{"formula": "fcc Rh symmetric tilt Σ5 (210)/[001] GB with W solute", "case": "substituting on the most open Rh site, one solute atom per 0.81 nm²", "xc": "r2SCAN meta-GGA", "remark": "this method missed its lab check", "E_seg relative to a substitutional site in bulk Rh (negative if bound) [eV]": 0.52}